First-principles data

Calculations on Bi at the Si position (Bi_Si) (site 1 of 2) in trigonal Pd₆GeSi₂ [P3] (on 1 of 6 sublattice sites) with revPBE yield a mean density of states in a window of roughly ±0.4 eV centred on E_F of 0.217 states/eV per atom. Calculations on a neutral O interstitial in LiAg2 [P-3m1] (27-atom cell) with DFT-PBE (remark: doubtful) yield a mean density of states in a window of roughly ±0.4 eV centred on E_F of 0.244 states/eV per atom. With DFT (r2SCAN), we obtain for MgLa6Al [P4/mmm] a mean density of states in a window of roughly ±0.4 eV centred on E_F of 1.251 states/eV per atom. Calculations on monoclinic Ge₄Si₃C [Pm] with DFT-PBE yield a mean density of states in a window of roughly ±0.4 eV centred on E_F of 0.162 states/eV per atom. With rVV10, we obtain for a neutral vacant Hf site (Va_Hf) (6-fold site) in trigonal Hf₂S₂SeTe [P3m1] (24 atoms/cell) (remark: doubtful: the cell, or its vacuum, may be too small for this result) a mean density of states in a window of roughly ±0.4 eV centred on E_F of 0.204 states/eV per atom. Calculations on a neutral vacant As site (Va_As) in tetragonal Na₂Re₂AsP [P4mm] (+3% biaxial strain in the (001) plane, 24-atom supercell) with DFT-PBE yield a mean density of states in a window of roughly ±0.4 eV centred on E_F of 0.601 states/eV per atom. Calculations on Ag at the Li position (Ag_Li) (site 1 of 2) in hexagonal Li₆CuAl [P6̄m2] (doped with 16.7% silver) with AM05 yield a mean density of states in a window of roughly ±0.4 eV centred on E_F of 0.344 states/eV per atom. Calculations on O at the P position (O_P) in monoclinic NbAsP [C2/m] (on 1 of 12 sublattice sites) with DFT (r2SCAN) yield a mean density of states in a window of roughly ±0.4 eV centred on E_F of 0.173 states/eV per atom.